[HSE06] Ni4Zn3Al in I4/mmm, #139, pressurized to 2.5 GPa (remark: without LO-TO splitting): ω_max(Γ) = 333 cm⁻¹
[PBEsol] Cu2CdSnSeTe3 in Cm, #8, +1.5% axial strain in the [010] direction (remark: without LO-TO splitting): ω_max(Γ) = 201 cm⁻¹
[HSE06] GeS2 in I-42d, +2.4% biaxial strain in the (110) plane (remark: without LO-TO splitting): ω_max(Γ) = 405 cm⁻¹
[r2SCAN] strontium metaplumbate in R-3, #148 (remark: without LO-TO splitting): ω_max(Γ) = 545 cm⁻¹
[SOGGA] SrCuGe3 in I4mm (remark: without LO-TO splitting): ω_max(Γ) = 229 cm⁻¹
[r2SCAN] Rb2AgInF6 in Fm-3m, #225 (remark: without LO-TO splitting): ω_max(Γ) = 517 cm⁻¹
[r2SCAN+D3(BJ)] PF3 in Ama2 (remark: without LO-TO splitting): ω_max(Γ) = 844 cm⁻¹
[r2SCAN] lanthanum diselenide in P21/c, #14 (remark: without LO-TO splitting): ω_max(Γ) = 206 cm⁻¹